First-principles data

reaction Ru(EtCp)2* → Ru(cyclo[C(CHCH3)CHCHCHCH])(EtCp)* + H* on Ru(0001) precovered with 7.5 CO per nm², cell cross-section 1.59 nm^2 by optB88-vdW//rev-vdW-DF2 (remark: the same calculation in rev-vdW-DF2 missed its lab check on clean surfaces' barriers; any barrier to entering the layer is left out) → energy of the transition state relative to the gas-phase reactant -1.20 eV
low-density amorphous structure of InGaZnO4 at 4.75 grams per cubic centimetre, O atom (bonded to 1 In, 1 Ga and 1 Zn; 3.16 Å from the defect) at an O vacancy holding two H (charge 0; as two H on metals; the missing O was bonded to 2 In, 1 Ga and 1 Zn; nearest metals In at 2.0 Å, Ga at 2.3 Å, Zn at 2.6 Å, In at 2.6 Å and Zn at 3.5 Å) by DFT (r2SCAN) (remark: such values missed their lab check; a learned potential made the glass; includes a lasting rearrangement of the glass) → quadrupole coupling C_Q of ¹⁷O 6.22 MHz, field-gradient asymmetry η 0.33
rearranged form of bare C54-TiSi2(001), after adsorbing 23.0 O per nm², reaction H2O(g) → O(surface) + H2(g), 1.57 nm² cell by r²SCAN+rVV10 (remark: not checked against measurements; a rebuilt layer, which a real surface needn't reach) → mean reaction energy (from zero up to this coverage) -1.88 eV
HF2⁻-induced Si-H bond rupture in the SiH2(CH3)-H cluster of hydrogen-rich SiC or SiCO in water, 3 extra explicit H2O, [etchant] = 1 M, associative pathway by ωB97M-V/SMD//B3LYP-D4 (remark: this method missed its lab check; the change with temperature is unreliable) → Gibbs energy barrier at 80 °C (largest rise from the reactants or any minimum reached first) 88.4 kJ/mol, log10 of the Eyring rate per bond in s⁻¹ (80 °C, 1 mol/L of etchant) -0.2
α-quartz SiO2 (space group P3_221), (V(O) + C(O)) complex, net magnetization 1 μB (q = -1), 0 μB (q = -2) by DD-r²SCAN → transition level above valence band (-1/-2) 8.22 eV, transition level below conduction band (-1/-2) 2.36 eV
CH3CH2CH2CH3/CoSi2(110) with mixed Co/Si termination by optB88-vdW//rev-vdW-DF2 (remark: the same calculation in rev-vdW-DF2 missed its lab check on binding energies) → harmonic free energy of adsorption at 10 Pa (200 °C) 0.59 eV, harmonic free energy of adsorption at 10 Pa (300 °C) 0.82 eV, harmonic free energy of adsorption at 10 Pa (400 °C) 1.04 eV
clean (10-10) face of beta-Si3N4, etch step ClF3(g) → ClF2 (on 2 N) + F (on 1 Si), with the surface's N-Si and N-Si parted (ClF3 breaking its Cl-F bond), supercell cross-section 1.32 nm² by r²SCAN+rVV10 → zero-point correction to the reaction energy (from the separated reactants to the product) 0.04 eV
ZrN(100) from a bare start, with 2.4 N per nm² substituted, each by 3 F, removal of one surface atom as ZrF4(g), 0.84 nm^2 surface supercell by RPBE//r²SCAN+rVV10 (remark: not checked against measurements; an upper bound) → removal energy (at the easiest site found, with any ligands taken from the surface) 3.12 eV
single Mg adatom at a close-packed step on the Cu(100) surface by transition-state theory on RPBE with r²SCAN+rVV10's prefactor (remark: the same calculation in r2SCAN+rVV10 missed its lab check on barriers) → rate per path of hopping along the step's foot (25 °C) 3e+09 s⁻¹, rate per path of hopping along the step's foot (100 °C) 1.3e+10 s⁻¹, rate per path of hopping along the step's foot (250 °C) 6.4e+10 s⁻¹, rate per path of hopping along the step's foot (400 °C) 1.6e+11 s⁻¹
wurtzite AlN, Pt(Al) defect, 1 × 10^20 defects per cm^3, each with charge +1 and 2 unpaired electrons, no scattering by free carriers, mean over crystal directions by PBEsol (partly with r²SCAN force constants) + T-matrix and Boltzmann transport (remark: the same calculation in r2SCAN missed its lab check on dopants that give free carriers; leaves out scattering by the defect's spin or reorientation) → lattice thermal conductivity at 300 K (with only the defect's mass change) 111 W/(m K)
Si0.5Ge0.5(100) with Si–OH and Ge–H on every dimer, alternating sides along the dimer row, C atom (in C5H13AlO; bonded to 3 H and Al; one of 2 alike) of reacted AlMe2(OiPr) (turned into C5H14AlO2 (with OH from the slab, on Si)), surface concentration Γ = 0.82 nm⁻² by PBEsol ΔSCF on r²SCAN+rVV10 geometries (remark: its lab check passed, but had no case like this; one random arrangement of the alloy; other products may be lower) → core-level C 1s binding energy (from the vacuum level of the adsorbate-free surface, calibrated to one measured line) 287.91 eV
an extra Cl atom in amorphous Ta50C25N25, mean over cells, no tunneling by r²SCAN + harmonic transition-state theory (remark: not checked against measurements; a site's energy may be too low, if the glass itself settled; a most stable site has a host atom moved to another place, and a lower one may have been missed; mostly host atoms move at a saddle, so the prefactor is poor; the glass itself settled at a site, which makes this unsure; for H in metallic glasses such barriers are mostly above the measured ones; a learned potential made the glass; may be off by several orders of magnitude) → log10 of the diffusivity in m²/s (25 °C) -84.0, log10 of the diffusivity in m²/s (100 °C) -68.5, log10 of the diffusivity in m²/s (400 °C) -41.1
Si(111), with one OH on each top Si atom, ordered monolayer of the aminosilane C10H17NSi (O-H* + R-SiMe2(NMe2) → O-SiMe2R* + HNMe2, R = phenyl), 2.61 molecules per square nanometre, with 2 in the computational cell by BEEF-vdW on rev-vdW-DF2 geometries (remark: not checked against measurements) → reaction energy per molecule (from the uncoated surface and the gas, negative if favourable) -0.64 eV
amorphous Ga-Zn oxide (Ga:Zn = 1:2), O atom (neighbours Ga at 1.85 Å (which has 4 O), Ga at 1.91 Å (3 O), Zn at 1.94 Å (4 O); 3.21 Å from the defect) at an O vacancy (charge 0; the missing O was bonded to 3 Ga; nearest metals Ga at 1.4 Å, Ga at 1.7 Å, Ga at 2.4 Å, Zn at 3.4 Å and Zn at 3.7 Å), 1 eV broadening, energy scale calibrated to ZnO's measured peak by r²SCAN with half a core hole (remark: such values missed their lab check; a learned potential made the glass; includes a lasting rearrangement of the glass) → onset of the O K-edge absorption (where the cross-section reaches 0.25 Mb) 532.51 eV, centroid of the O K-edge absorption (over 528 to 548 eV) 538.96 eV, peak energy of the O K-edge absorption (the only peak) 536.3 eV
bare m-HfO2(-111) surface, ligand transfer O* + Hacnac → O-H* + acnac* (acnac = 4-iminopent-2-en-2-olate), which hands acnac to a top Hf atom (originally bonded to 6 O), 1.31 nm^2 surface supercell by r²SCAN+rVV10 → length of the new O-Hf bond in the product 2.20 Å, length of the new H-O bond in the product 0.96 Å
SiH3Cl(ads) → SiH2Cl(ads) + H(ads) on Si-terminated tetragonal MoSi2(112), (CH3)3CN-precovered at 2.4 nm⁻², cell cross-section 1.65 nm^2 by harmonic transition-state theory on rev-vdW-DF2 (remark: this method missed its lab check on clean surfaces' barriers) → log10 of the forward rate constant in s⁻¹ (200 °C) 5.0, log10 of the forward rate constant in s⁻¹ (300 °C) 6.0, log10 of the forward rate constant in s⁻¹ (400 °C) 6.7, log10 of the backward rate constant in s⁻¹ (300 °C, per site at unit coverages) 0.2, log10 of the reaction probability per collision from the gas (300 °C, if the layer doesn't block it) -6.4
amorphous In-Zn oxide (In:Zn = 5:1), O atom (neighbours In at 2.10 Å (which has 5 O), In at 2.22 Å (6 O), In at 2.28 Å (6 O), In at 2.31 Å (5 O); 2.45 Å from the defect) at an O vacancy holding one H (charge +1; as H on metal; the missing O was bonded to 3 In and 1 Zn; nearest metals In at 1.8 Å, In at 2.0 Å, Zn at 2.2 Å, In at 2.4 Å and In at 3.4 Å) by HSE06 ΔSCF on r²SCAN geometries (remark: not checked against measurements; a learned potential made the glass; includes a lasting rearrangement of the glass; without the cell's charged background, about 0.2 eV higher per unit of positive charge) → core-level O 1s binding-energy shift (relative to its element's mean in the defect-free film) 0.03 eV
a-InGaZnO (In:Ga:Zn = 3:1:1), In atom (bonded to 5 O at 2.02 to 2.24 Å), no defects, quench #7 by LAK on r²SCAN geometries (remark: such values missed their lab check, which had only other elements; a learned potential made the glass) → quadrupole coupling C_Q of ¹¹⁵In -342 MHz
crystalline InGaZnO4 (R3m) at a substitutional B doping level of 3.1×10²¹/cm³ (Zn-site fraction 25%), crystalline, separate Ga and Zn layers, periodic dopants (q = 0, site sym. m), undoped r2SCAN cell, w/o SOC by LAK on r²SCAN geometries (remark: not checked against measurements; the host is distorted throughout the cell; another form is close in energy, and other methods may prefer it) → Fermi level above the conduction band edge (undoped host with as many electrons in rigid bands) 1.952 eV, density of states at the Fermi level (undoped host with as many electrons in rigid bands) 3.4e+21 per eV per cm³
hydroxylated rutile SnO2(110), with 4.7 terminal OH and 4.7 bridging OH per nm², etch step *Sn + *OH + HBr(g) → *Sn-Br + H2O(g) (HBr turning OH into H2O), 1.29 nm² cell by RPBE//r²SCAN+rVV10 (remark: not checked against measurements; a higher saddle may lie on the way; a lower path may exist; sensitive to the slab's thickness; the saddle covers only a later part of the step; the saddle covers only part of the step) → reverse barrier (from the adsorbed products) 0.94 eV
vapor-phase conversion of SiHCl(CH3)2 and AlH3 into SiH2ClCH3 and AlH2(CH3) by exchange of ligands by ωB97M-V//ωB97X-D3(BJ) → Eckart tunneling factor at the highest transition state (100 °C) 1, Eckart tunneling factor at the highest transition state (200 °C) 1, Eckart tunneling factor at the highest transition state (300 °C) 1, Eckart tunneling factor at the highest transition state (400 °C) 1
2H-MoS2 (P63/mmc) with Se on 2.08% of the S sites (7.7×10²⁰ cm⁻³), bulk layered crystal, periodic array of neutral dopants, at the undoped r2SCAN+rVV10 lattice, no spin-orbit coupling by TASK on r²SCAN+rVV10 geometries (remark: not checked against measurements) → number of free carriers per dopant in the host's bands 0.00
In-Zn-O in the amorphous phase (In:Zn at. ratio 2:1), O atom (bonded to 3 In and 1 Zn; 2.86 Å from the defect) at an O vacancy holding one H (charge +1; as H on metal; the missing O was bonded to 3 In and 1 Zn; nearest metals In at 2.0 Å, Zn at 2.2 Å, In at 2.2 Å, In at 2.7 Å and Zn at 3.3 Å) by LAK on r²SCAN geometries (remark: such values missed their lab check; a learned potential made the glass) → quadrupole coupling C_Q of ¹⁷O -2.18 MHz
transition state of the gas-phase protolysis Si(CH3)3(N(CH3)2) + CH3SH → Si(CH3)2(N(CH3)2)(SCH3) + CH4, on the S = 0 spin surface by ωB97X-D3(BJ) → magnitude of the imaginary frequency 865 cm-1, Si-H distance (additional bond between the two reactants) 1.84 Å, Si-H Mayer bond order (additional bond between the two reactants) 0.16, total Hirshfeld charge on the first reactant's atoms 0.23 e